First-principles data

| Compound | Case | Method | Remark | Result |
|---|---|---|---|---|
| the aqueous oxidation of the Ge-Ge bond of Ge(OH)3-GeH3 (a cluster model of germanium) by H2O2 with F⁻ | 3 further explicit waters, etchant at 1 mol/L, its parts already together, multistep oxidation | LC-ωPBE-D3(BJ)/SMD//B3LYP-D4 | this method missed its lab check; ωB97M-V's barriers for Ge and SiGe are far above those from measured etch rates | Gibbs energy barrier at 25 °C (largest rise from the reactants or any minimum reached first) 143.4 kJ/mol; log10 of the Eyring rate per bond in s⁻¹ (25 °C, 1 mol/L of preassociated etchant) -12.3 |
| Si–C bond cleavage by HF in the low-k organosilicate cluster model Si(OH)3-CH3 in aqueous solution | no further explicit waters, etchant at 1 mol/L, an alternative to the lowest path found, direct path with no adduct | ωB97M-V/SMD//B3LYP-D4 | this method missed its lab check | Gibbs energy barrier at 25 °C (largest rise from the reactants or any minimum reached first) 167.8 kJ/mol |
| the aqueous cleavage of the Si-O bond of SiF3-OSi(OH)3 (a cluster model of SiO2) by OH⁻ | 4 further explicit waters, etchant at 1 mol/L, associative path | ωB97M-V/C-PCM//B3LYP-D4 | this method missed its lab check | Gibbs energy barrier at 25 °C (largest rise from the reactants or any minimum reached first) 65.1 kJ/mol; log10 of the Eyring rate per bond in s⁻¹ (25 °C, 1 mol/L of etchant) 1.4 |
| the aqueous cleavage of the Hf-O bond of Hf(OH)3-OHf(OH)3 (a cluster model of HfO2) by HO2⁻ (keeping its O-O bond) | 3 further explicit waters, etchant at 1 mol/L, a path on which the metal first binds the new group | ωB97M-V/C-PCM//B3LYP-D4 | this method missed its lab check; the metal has fewer neighbors than in many solids, so may react far more easily than its film; the metal may hold too few waters; ωB97M-V's barriers on metals are below measured ones; forms with a further bridge, which can be much lower, were left out | Gibbs energy barrier at 25 °C (largest rise from the reactants or any minimum reached first) 48.0 kJ/mol; log10 of the Eyring rate per bond in s⁻¹ (25 °C, 1 mol/L of etchant) 4.4 |
| aqueous-phase rupture of the Ge–N linkage in GeF3-NHGe(OH)3, a molecular model of surface-oxidised germanium nitride, by H2O2 whose O–O bond stays unbroken | 3 further explicit waters, etchant at 1 mol/L, associative path | ωB97M-V/C-PCM//B3LYP-D4 | this method missed its lab check; rough, as its top isn't a saddle | Gibbs energy barrier at 25 °C (largest rise from the reactants or any minimum reached first, even off the path) 51.1 kJ/mol; log10 of the Eyring rate per bond in s⁻¹ (25 °C, 1 mol/L of etchant) 3.8 |
| the aqueous oxidation of the Si-Si bond of Si(SiH3)2F-SiH3 (a cluster model of silicon) by H2SO5 | 3 further explicit waters, etchant at 1 mol/L, its parts already together, an alternative to the lowest path found, one-step oxidation | LC-ωPBE-D3(BJ)/SMD//B3LYP-D4 | this method missed its lab check | Gibbs energy barrier at 25 °C (largest rise from the reactants or any minimum reached first) 123.3 kJ/mol |
| Si–Si bond breaking by F⁻ attack on SiH(SiH3)2-SiH3 in water (cluster model for Si) | 1 further explicit water, etchant at 1 mol/L, associative path | LC-ωPBE-D3(BJ)/SMD//B3LYP-D4 | this method missed its lab check; with so few waters the barrier may be far off | Gibbs energy barrier at 25 °C (largest rise from the reactants or any minimum reached first) 97.0 kJ/mol; log10 of the Eyring rate per bond in s⁻¹ (25 °C, 1 mol/L of etchant) -4.2 |
| the aqueous cleavage of the Si-O bond of Si(OH)3-OH by H3PO4 | 2 further explicit waters, etchant at 1 mol/L, an alternative to the lowest path found, associative path | DLPNO-CCSD(T)/CBS//B3LYP-D4 plus ωB97M-V/SMD solvation | this method missed its lab check | Gibbs energy barrier at 25 °C (largest rise from the reactants or any minimum reached first) 61.7 kJ/mol |